First-principles data

According to HISS, the H interstitial at SiO2/4H-SiC interfaces on the two polar faces (2.0 Å into the amorphous SiO2 from interface 2, the C face, (000-1), of 4H-SiC against SiO2, bonded to 1 O at charge +1, bonded to 1 C at charge -1, Fermi level at the VBM of 4H-SiC, against H2 molecules) (remark: one site in one model; its depth differs with its charge; not checked against measurements) has a formation energy (charge -1) of 2.24 eV.

At the r2SCAN with half a core hole level, an O atom (neighbours Ga at 1.82 Å (which has 4 O), Zn at 1.89 Å (3 O), In at 2.17 Å (6 O)) in amorphous InGaZnO4 (defect-free, quenched sample 3, 1 eV broadening, energy scale calibrated to ZnO's measured peak) (remark: not checked against measurements; a learned potential made the glass) shows a peak cross-section of the O K-edge absorption (1st of 3 peaks) of 1.04 Mb, a peak cross-section of the O K-edge absorption (2nd of 3 peaks) of 1.27 Mb and a peak cross-section of the O K-edge absorption (3rd of 3 peaks) of 0.50 Mb.

According to DFT-r2SCAN, the Σ73 (11 5 0)[001] symmetric tilt grain boundary in bcc Mo has a shortest Mo-Mo distance of 2.41 Å.

At the vdW-DF2 level, trifluoroacetylacetone (enol) adsorbed on Ru(0001), with a quarter layer of O in hcp hollows (2×2) (undissociated, 0.99 molecules/nm²) (remark: not checked against measurements) shows an adsorption energy (negative if bound) of -0.31 eV.